formula; symmetry; system; theory; remark; result
ferroelectric LiNbO3; R3c; -; DFT-r2SCAN; doubtful; electron effective mass m* 1.13 m_e
MgZn2O3; P-3m1; -; DFT-PBE; -; ΔE relative to the P2/m configuration 1.739 meV atom⁻¹
MoSTe; P63mc; -; PBE+D3(BJ); -; "cell parameter a 3.319 Å; length of lattice vector c 12.77 Å; density ρ 6.973 g/cm^3; average nearest-neighbor distance ⟨dNN⟩ 2.516 Å"
Ni2H; R-3m; uniaxial strain ε = +0.5% along [0001]; DFT-PBE; -; total magnetic moment per atom 0.14 μ_B/atom
ZnIn2Se4; I-4; -; DFT-r2SCAN; -; directionally averaged hole effective mass (harmonic mean) 0.319 m_e
NbWCr2N2; P4/nmm; ordered P4/nmm structure with 0% unlike-atom pairs; DFT-PBE; -; atomic volume 11.0 Å3/atom
ZrPtNi2Si4; Pm; -; MACE-MPA-0 (machine-learned potential); -; "G_VRH 40.73 GPa; VRH-averaged elastic modulus E 111.4 GPa; polycrystalline Poisson's ratio ν (Hill average) 0.368; longitudinal sound speed in the polycrystalline material 5.183 km s⁻¹; transverse acoustic velocity vT in polycrystalline form 2.368 km s⁻¹; Debye temperature (elastic) 324.0 K"
MnFe2Pd4Ni5; Pmm2; -1% biaxial strain in the (001) plane; DFT-r2SCAN; -; total magnetic moment per atom 1.26 μ_B/atom